DFT results

(101) surface of α-cristobalite SiO2 with 4.9 single Si-OH groups per nm², reaction Mo(CO)6 → Mo(CO)5* + CO, 1.63 nm² supercell; optB88-vdW//r2SCAN+rVV10 (remark: not checked against measurements); E(adsorbed products) − E(separated reactants) 0.08 eV; reaction energy between isolated reactants and isolated products 0.31 eV; gaseous product desorption energy 0.24 eV
amorphous HfO2 with an OH density of 6.7 nm⁻², functionalized through Mo(cht)(CO)3 → Mo(cht)(CO)2* + CO, cht = cycloheptatriene, reaction Mo(cht)(CO)2* + H2 → Mo(cht)(CO)(H2)* + CO (with further changes of bonds), 1.19 nm² supercell; rev-vdW-DF2//r2SCAN+rVV10 (remark: not checked against measurements; one patch of a glass that a learned potential made; other bonds change too; the precursor's own reaction is doubtful; the reference surface relaxed to a lower form; the surface rearranged as it relaxed); reaction energy between isolated reactants and isolated products 1.45 eV; gaseous product desorption energy -0.04 eV
bare TiN(100) surface, reaction C6H18NSi2* → CH3* + C5H15NSi2* at a full inhibitor layer of hexamethyldisilazane (bound by SiMe3(NHSiMe3) → Si2C6H18N* + ½ H2; 1.7 per nm²), 1.78 nm² supercell; RPBE//r2SCAN+rVV10 (remark: r2SCAN+rVV10 missed its lab check on layers' densities and losses; the products may lie far above their lowest places); reaction energy excluding product desorption 1.38 eV